PBEsol predicts that Ta₆B₄C₅ (#12) has a shear modulus of 214 GPa and a Young's modulus of 526 GPa.
r2SCAN predicts that Ru₂ThP₂ (#62) has a shear modulus of 117 GPa and a Young's modulus of 293 GPa.
r2SCAN predicts that lead(II) oxide (PbO) (#198) has a shear modulus of 18 GPa and a Young's modulus of 46 GPa.
r2SCAN predicts that Sc₄LaS₆ (#63) has a shear modulus of 50 GPa and a Young's modulus of 125 GPa.